First-principles data

According to MACE-MPA-0 (machine-learned potential), Pt3SnTe8 (P2/m) has an E − E(P-3m1 ordering) of 2.575 meV/atom. According to OFR2, C2TaZr3 (Pm) (remark: doubtful: the cells may differ in a second way, such as a distortion that only some of them made, so their differences needn't come from the stated change) has an E − E(P-3m1 ordering) of 0.269 meV/atom. At the revTPSS level, AlGaN2 (P3m1) (remark: doubtful: it includes the strain energy of another functional's geometry) shows an E − E(P-3m1 ordering) of 2.240 meV/atom. At the DFT (LDA) level, LiScTe2 (Pmma) (remark: doubtful: it includes the strain energy of another functional's geometry) shows an E − E(P-3m1 ordering) of 59.38 meV/atom.